CuIn₅Se₈ (P-42m), calculated at 600 K
functional: r²SCAN+rVV10
phonon frequency at 50% of cumulative κ_lat (grain size 100 nm): 34 cm⁻¹
phonon frequency at 90% of cumulative κ_lat (grain size 100 nm): 67 cm⁻¹

Ca₂ZnSnO₅ (Cmc2₁)
functional: DFT-r2SCAN
rms displacement of Sn along the a axis at 298 K: 0.059 Å
root-mean-square displacement of tin atoms along b at 298 K: 0.065 Å
rms vibrational amplitude of tin in the c direction at 298 K: 0.075 Å
rms displacement of O along the a axis at 298 K: 0.079 Å
root-mean-square displacement of oxygen atoms along b at 298 K: 0.080 Å
rms vibrational amplitude of oxygen in the c direction at 298 K: 0.097 Å

germanium difluoride (P2₁2₁2₁)
functional: r²SCAN and r²SCAN+rVV10
largest component of the Pockels tensor: 6.64 pm/V
largest product of the cubed refractive index and the Pockels coefficient: 35.0 pm/V
max. EO figure of merit n³r/ε_r (ε_r parallel to the field): 1.67 pm/V

Ba₃YRhO₆ (R-3c), mobile electrons
functional: r²SCAN+SOC
300 K Seebeck coefficient when doped to 1e+18 carriers per cubic centimeter: -719 uV/K
300 K Seebeck coefficient when doped to 1e+19 carriers per cubic centimeter: -521 uV/K
300 K Seebeck coefficient when doped to 1e+20 carriers per cubic centimeter: -323 uV/K
300 K Seebeck coefficient when doped to 1e+21 carriers per cubic centimeter: -130 uV/K

Sr₃SbP (Pnma)
functional: r²SCAN and r²SCAN+rVV10
electronic contribution to the dielectric constant: 7.11
ε_ionic: 10.2
refraction index: 2.67
n_max − n_min: 0.069
below-bandgap Fresnel reflectance: 0.207
electronic polarisability: 28.9 Å³ per formula unit

Cu₂ZnSiTe₃S (Cm)
functional: DFT-r2SCAN
remark: signs depend on the cell's orientation
Pockels tensor component r31: 1.38 pm/V
Pockels tensor component r21: 0.75 pm/V
Pockels tensor component r11: 0.74 pm/V
Pockels tensor component r62: 0.60 pm/V

CuMnGeS₄ (Imma)
functional: DFT-r2SCAN
volume: 17.7 Å^3/atom

Th₂Pd (I4/mcm)
functional: PBEsol+SOC
a-axis resistivity at 300 K: 73 μΩ·cm
ρ_c(300 K): 62 μΩ·cm

BaNiAtO₆ (C2), calculated at 300 K
functional: r²SCAN+U
κ_L,a: 5.1 W/mK
lattice thermal conductivity along the b axis: 4.6 W/mK
phonon thermal conductivity parallel to c: 3.2 W/mK

HgZn₃Se₄ (Pmn2₁)
functional: DFT-r2SCAN
refractive index n_a (E ∥ a): 2.676
refractive index for light polarized along the b axis: 2.658
refractive index n_c (E ∥ c): 2.698

NiTi₂O₅ (Cmcm), calculated at 300 K
functional: r²SCAN+U
κ_ph: 8.9 W/mK
isotopically pure lattice thermal conductivity: 9.0 W/mK
phonon thermal conductivity κ_ph in grains of size 100 nm: 5.2 W/mK
lattice thermal diffusivity (D_lat): 3.3 mm²/s
C_V per unit volume: 2.74 MJ/(m³ K)
heat-capacity-weighted anharmonic linewidth-to-frequency ratio in percent: 3.0

AgCu2AsS4 (I-42m), As 3d5/2 core level
functional: DFT-HSE06
electron binding energy with the valence band edge E_v taken as zero: 42.55 eV

BaFeTeO₆ (P312)
functional: r²SCAN+U
total magnetic moment per atom: 0.44 μ_B/atom

SrCa5O6 (C2/m), at 300 K
functional: DFT-r2SCAN
phonon frequency at 50% of cumulative κ_lat (grain size 100 nm): 111 cm⁻¹
phonon frequency at 90% of cumulative κ_lat (grain size 100 nm): 258 cm⁻¹

Cu₃PSe₃S (Cm), mobile electrons
functional: r²SCAN+SOC
remark: The undoped crystal's own electrons and holes change the coefficient by 10 μV/K or more up to 10¹⁸ per cm³ at 600 K and up to 10¹⁹ at 900 K, and the second set's often at heavier doping and lower temperature too. Those values hang on the gap, and on giving electrons and holes the same relaxation time. r2SCAN usually makes a gap too narrow. HSE06 gives these bands a gap of 1.10 eV
900 K Seebeck coefficient when doped to 1e+18 carriers per cubic centimeter: -41 uV/K
900 K Seebeck coefficient when doped to 1e+19 carriers per cubic centimeter: -177 uV/K
900 K Seebeck coefficient when doped to 1e+20 carriers per cubic centimeter: -229 uV/K
900 K Seebeck coefficient when doped to 1e+21 carriers per cubic centimeter: -110 uV/K

CuNiP₂O₇ (C2)
functional: r²SCAN+U
ω_max: 1241 cm⁻¹
highest Γ-point LO phonon wavenumber: 1241 cm⁻¹
average phonon frequency: 485 cm⁻¹
Θ_D from the first moment of the phonon DOS: 931 K
widest gap in the phonon density of states: 180 cm⁻¹
vibrational energy at 0 K: 90.2 meV atom⁻¹

indium(I) sulfide (P31m)
functional: HSE06+SOC
ratio of electrical conductivity to relaxation time at 300 K without doping: 30 ×10¹⁸ per Ω m s
ratio of electrical conductivity to relaxation time at 600 K without doping: 35 ×10¹⁸ per Ω m s
ratio of electrical conductivity to relaxation time at 900 K without doping: 44 ×10¹⁸ per Ω m s

Mn₅CrO₁₂ (C2/m)
functional: r²SCAN+U+rVV10 and HSE06
ε_s: 14.8

C₄H₇ClN₂Na₂O₄S (Imma)
functional: r²SCAN and r²SCAN+rVV10
electronic contribution to the dielectric constant: 2.77
ε_ionic: 2.17
refraction index: 1.66
n_max − n_min: 0.322
below-bandgap Fresnel reflectance: 0.062
electronic polarisability: 20.8 Å³ per formula unit

nickel digermanide (Cmce)
functional: DFT-r2SCAN
rms displacement of Ni along the a axis at 298 K: 0.079 Å
root-mean-square displacement of nickel atoms along b at 298 K: 0.089 Å
rms vibrational amplitude of nickel in the c direction at 298 K: 0.088 Å
rms displacement of Ge along the a axis at 298 K: 0.086 Å
root-mean-square displacement of germanium atoms along b at 298 K: 0.081 Å
rms vibrational amplitude of germanium in the c direction at 298 K: 0.081 Å

Na₂TiOS₂ (P2₁/c), free holes
functional: r²SCAN+SOC
300 K Seebeck coefficient when doped to 1e+18 carriers per cubic centimeter: 682 uV/K
300 K Seebeck coefficient when doped to 1e+19 carriers per cubic centimeter: 484 uV/K
300 K Seebeck coefficient when doped to 1e+20 carriers per cubic centimeter: 292 uV/K
300 K Seebeck coefficient when doped to 1e+21 carriers per cubic centimeter: 125 uV/K

2H-molybdenum sulfide selenide, mobile electrons
functional: r²SCAN+SOC
remark: The undoped crystal's own electrons and holes change the coefficient by 10 μV/K or more up to 10¹⁸ per cm³ at 900 K, and the second set's often at heavier doping and lower temperature too. Those values hang on the gap, and on giving electrons and holes the same relaxation time. r2SCAN usually makes a gap too narrow. HSE06 gives these bands a gap of 1.35 eV
600 K Seebeck coefficient when doped to 1e+18 carriers per cubic centimeter: -709 uV/K
600 K Seebeck coefficient when doped to 1e+19 carriers per cubic centimeter: -511 uV/K
600 K Seebeck coefficient when doped to 1e+20 carriers per cubic centimeter: -317 uV/K
600 K Seebeck coefficient when doped to 1e+21 carriers per cubic centimeter: -145 uV/K

Mg2CoV2O8 (Cmce), at 600 K
functional: r²SCAN+U
intragrain lattice thermal conductivity along a for a grain size of 100 nm: 3.6 W/mK
phonon thermal conductivity in the b direction inside one 100 nm grain: 2.9 W/mK
single-grain lattice thermal conductivity κ_l (c axis, 100 nm grain): 3.3 W/mK

AlSiP (R3m)
functional: DFT-r2SCAN
powder SHG coefficient: 18.0 pm/V
largest nonlinear optical coefficient d with fundamental and second harmonic polarised in the same direction: 44.3 pm/V
Miller's delta: 0.035 pm/V